Calculated properties

1. freestanding ZrO$_2$ membrane with (100) faces and 8 cation layers, derived from the tetragonal P42/nmc polymorph, indexed on a 3.6 × 3.6 × 5.2 Å cell, with 2 H2O taken up on each face per 37 Å² cell: r2SCAN+rVV10 (remark: this method missed its lab check; rough, as the bare film leaves this phase) energy change from the bare film (per H2O taken up, negative if favorable) -1.481 eV
2. the aqueous cleavage of the Ge-H bond of Ge(GeH3)3-H (a cluster model of germanium) by F⁻, 3 further explicit waters, etchant at 1 mol/L, direct path with no adduct: ωB97M-V/C-PCM//B3LYP-D4 (remark: this method missed its lab check; ωB97M-V's barriers for Ge and SiGe are far above those from measured etch rates) Gibbs energy barrier at 25 °C (largest rise from the reactants or any minimum reached first) 177.0 kJ/mol, log10 of the Eyring rate per bond in s⁻¹ (25 °C, 1 mol/L of etchant) -18.2
3. pristine amorphous HfO$_2$, tetrakis(dimethylamido)hafnium adsorbed, 1.19 nm² cell, gas at 10 Pa: transition-state theory on optB88-vdW//r2SCAN+rVV10 (remark: not checked against measurements; one patch of a glass that a learned potential made; the adsorbed molecule has a nearly broken bond) log10 of the equilibrium fractional coverage by the intact molecule, ignoring reactions (250 °C) 0.0
4. interstitial hydrogen in low-density amorphous InGaZnO$_4$ (5.53 g/cm³), mean over 4 sites with 1 In + 1 Ga around the hydroxyl's O: HSE06 (remark: a learned potential made the glass; not checked against measurements) lowest single-hop barrier (charge +1, the proton moves to another O) 0.70 eV
5. gas-phase reaction Ti(N(CH3)2)4 + cyclo[CH2SiH2CH2SiH2] → Ti(CH2SiH2CH2SiH2N(CH3)2)(N(CH3)2)3, second reactant: a molecular model of a carbosilane ring of two Si; surface modeled: a low-k organosilicate: ωB97X-D3(BJ) Ti-N distance (broken bond, in the product) 5.05 Å, Ti-N Mayer bond order (broken bond, in the product) 0.00, Ti-C distance (new bond in the product) 2.11 Å, Ti-C Mayer bond order (new bond in the product) 0.97, Si-N distance (new bond in the product) 1.73 Å, Si-N Mayer bond order (new bond in the product) 1.05
6. intermetallic Y$_3$Ni$_6$Ga$_2$ (space group Im-3m, No. 229), r2SCAN structure: LAK mean Fermi velocity 2.43 ×10⁵ m/s
7. amorphous Al$_2$O$_3$ with a surface OH density of 7.2 nm⁻², C atom (bonded to H, C and N; one of 2 alike) of intact adsorbed 1,3-dimethylimidazol-2-ylidene, coverage 0.90 per nm²: r2SCAN on r2SCAN+rVV10 geometries (remark: one small patch, and a learned potential made the glass; the surface is metastable, as it has a lower form) Bader charge of C (ground state) 0.47 e, Bader charge of C (with the core hole, counting its charge) -0.79 e, adsorbate's gain of Bader electrons with the core hole (which overstates the charge transfer) 0.10, range of the initial-state C 1s shifts over the like atoms (highest less lowest) 0.06 eV
8. the reaction Al(CH3)* → Al* + CH3* on Al/Ni-terminated NiAl(110): rev-vdW-DF2 (remark: this method puts whole depositions too far uphill) reaction energy (each species adsorbed separately) 1.26 eV
9. clean copper (111) surface, RuO4 adsorbed on a full inhibitor layer of 1,3-dimethylimidazol-2-ylidene (bound by IMe → C5H7N2* + ½ H2; 3.4 per nm²), 1.48 nm² cell: r2SCAN+rVV10 (remark: not checked against measurements; the inhibitors move aside, over an unknown barrier) molecular adsorption energy (negative if bound) -3.42 eV
10. amorphous Si3N4 with 4.3 NH2 and 4.3 NH per nm², carrying the product of Ru(chd)(CO)3 → Ru(chd)(CO)2* + CO, reaction Ru(chd)(CO)2* + H2 → Ru(chd)(CO)2(H2) (which leaves the surface), 1.16 nm² cell: HSE06-D3(BJ)//r2SCAN+rVV10 (remark: not checked against measurements; its edge-sharing tetrahedra may be unusually reactive; one patch of a glass that a learned potential made; the slab has a lower form) activation barrier (from the adsorbed state) 0.86 eV, transition-state energy (relative to the separated reactants) 0.67 eV, reaction energy (from the separated reactants to the adsorbed products) 0.04 eV, reaction energy (from the separated reactants to the separated products) 0.81 eV, desorption energy of the gaseous product 0.76 eV
11. bare TiN(100), reaction SiMe2(NMe2)2 → C6H17N2Si* + H* (by C-H scission, on the surface's metal atoms; SiMe2(NMe2)2 = bis(dimethylamino)dimethylsilane), 1.16 nm² cell: RPBE//r2SCAN+rVV10 (remark: not checked against measurements) reaction energy (from the separated reactants to the adsorbed products) 1.52 eV
12. isolated system of one neutral lithium atom and one neutral beryllium atom, lowest electronic state found: scalar-relativistic r2SCAN highest occupied orbital energy (0.05 Å apart) -9.19 eV, highest occupied orbital energy (0.07 Å apart) -9.32 eV, highest occupied orbital energy (0.1 Å apart) -9.42 eV, highest occupied orbital energy (0.125 Å apart) -8.30 eV, highest occupied orbital energy (0.15 Å apart) -7.92 eV, highest occupied orbital energy (0.2 Å apart) -7.32 eV
13. V_O + NH near the interface of a-SiO$_2$ on a-InGaZnO$_4$ (model no. 2), 3.2 Å into the amorphous InGaZnO4 from interface 1: TASK (remark: one site in one model; one charge is only metastable; the glass itself may hold the carrier; the passivant doesn't stay bonded at the defect; includes a wider rearrangement of the stack; the same calculation in HSE06 missed its lab check) transition level above valence band of amorphous InGaZnO4 (+2/+1) -0.15 eV, transition level above valence band of amorphous InGaZnO4 (+2/0) -0.11 eV, transition level above valence band of amorphous InGaZnO4 (+1/0) -0.08 eV
14. SiOCH model surface of methylated a-SiO$_2$ (2.8 Si-CH$_3$/nm², 1.4 OH/nm²), reaction C6H15OSi* + H* → C6H16OSi at a full inhibitor layer of butyl(dimethylamino)dimethylsilane (bound by SiMe2(nBu)(NMe2) + H* → SiC6H15* + C2H7N; 0.7 per nm²), 1.45 nm² cell: r2SCAN+rVV10 (remark: this method missed its lab check on layers' densities and losses; from a constrained structure, not a true saddle; one patch of a glass that a learned potential made; the products lie above the transition state; the saddle may be that of another motion; the slab may have a lower form) activation barrier 5.76 eV
15. adsorbate-free Mo(110), C atom (bonded to H, O and 2 C) of intact adsorbed iPrOH, coverage 0.89 per nm²: PBEsol ΔSCF on r2SCAN+rVV10 geometries (remark: not checked against measurements) core-level C 1s binding-energy shift (relative to C bonded to H, O and 2 C in gaseous iPrOH, after adding the adsorbate-free surface's work function) -0.86 eV
16. Al,Sc-codoped m-ZrO$_2$ (P21/c), 6.25% Al and 6.25% Sc per cation site, compensating V_O on 3.12% of O sites, stress-free, one quasi-random Zr28Al2Sc2O62 cell: HSE06 (remark: not checked against measurements) calculated band gap (counting any defect levels) 5.16 eV
17. gaseous MoO2H, name: hydridodioxomolybdenum: PBE0-D3(BJ)//ωB97X-D3(BJ) (remark: not checked against measurements) vertical ionization energy 9.33 eV, adiabatic ionization energy (the cation is rearranged) 7.92 eV, vertical electron affinity 1.74 eV, adiabatic electron affinity 2.25 eV, anion vertical detachment energy 2.89 eV
18. 3C-SiC (space group F-43m), interstitial Al, charge +3, no free-carrier scattering, 1e20 defects/cm³: PBEsol (partly with r2SCAN force constants) + T-matrix and Boltzmann transport (remark: the same calculation in r2SCAN missed its lab check on dopants that give free carriers; the defect's scattering is probably a little low; may not be converged in the phonon mesh) lattice thermal conductivity at 200 K 426 W/(m K), lattice thermal conductivity at 400 K 194 W/(m K), lattice thermal conductivity at 600 K 131 W/(m K)
19. sinoite (Si$_2$N$_2$O), $\mathrm{V_{O}}$-$\mathrm{N_{O}}$ associate, charge +1, Cs symmetry, local vibrational mode: the highest of 2, an asymmetric Si-N-Si stretch: RPBE at r2SCAN's lattice (remark: its lab check passed, but had no case like this; the structure may be metastable in r2SCAN) harmonic wavenumber 1292 cm-1
20. the aqueous cleavage of the Ge-O bond of Ge(OH)F2-OGe(OH)3 (a cluster model of GeO2) by HF, 3 further explicit waters, etchant at 1 mol/L, associative path: ωB97M-V/SMD//B3LYP-D4 (remark: this method missed its lab check; the change with temperature is unreliable) Gibbs energy barrier at 80 °C (largest rise from the reactants or any minimum reached first, even off the path) 43.7 kJ/mol, log10 of the Eyring rate per bond in s⁻¹ (80 °C, 1 mol/L of etchant) 6.4
21. polar orthorhombic (Pca21) HfO2 with Sb on 18.8% of the cation sites and compensating vacancies on 4.69% of the O sites, stress-free, one quasi-random Hf26Sb6O61 cell, uniform polarization reversal through the tetragonal structure: HSE06 on r2SCAN+rVV10 geometries (remark: not checked against measurements; the tetragonal structure is distorted; the reversed state isn't stable) barrier to reach the tetragonal phase 47.6 meV per formula unit
22. the reaction Rh(acac)(CO)2* → Rh(acac)(CO)* + CO* on Si-terminated MnP-type RhSi(011) (axes b < a < c), acac: acetylacetonate: RPBE//rev-vdW-DF2 (remark: this method puts whole depositions too far uphill) reaction energy (each species adsorbed separately) -0.44 eV
23. aqueous YCl$_2$(H$_2$O)-OY(OH)$_2$(H$_2$O) + HF$_2$⁻ reaction (Y–O cleavage, Y$_2$O$_3$ cluster model), 3 further explicit waters, etchant at 1 mol/L, a path on which the metal first binds the new group: ωB97M-V/C-PCM//B3LYP-D4 (remark: this method missed its lab check; the metal has fewer neighbors than in many solids, so may react far more easily than its film; the metal may hold too few waters; ωB97M-V's barriers on metals are below measured ones; forms with a further bridge, which can be much lower, were left out) Gibbs energy barrier at 25 °C (largest rise from the reactants or any minimum reached first) 68.6 kJ/mol, log10 of the Eyring rate per bond in s⁻¹ (25 °C, 1 mol/L of etchant) 0.8
24. F-terminated Si(110) (one F per surface Si atom), etch step (*Si)(*SiF)SiF2 + HF(g) → (*SiF)SiF3 + *SiH (HF breaking the Si-Si back bond; once the site has reacted with 1 F2), 1.25 nm² cell: transition-state theory on r2SCAN+rVV10 (remark: this method missed its lab check on barriers) log10 of the rate of crossing the barrier in s⁻¹ (from the gas at 1 Torr, per free site, 25 °C) -15.3, log10 of the rate of crossing the barrier in s⁻¹ (from the gas at 1 Torr, per free site, 250 °C) -7.8, log10 of the rate of crossing the barrier in s⁻¹ (from the gas at 1 Torr, per free site, 600 °C) -3.6, log10 of the rate constant of crossing the barrier in s⁻¹ (from the adsorbed state, 25 °C) -11.0, log10 of the rate constant of crossing the barrier in s⁻¹ (from the adsorbed state, 250 °C) -1.4, log10 of the rate constant of crossing the barrier in s⁻¹ (from the adsorbed state, 600 °C) 3.7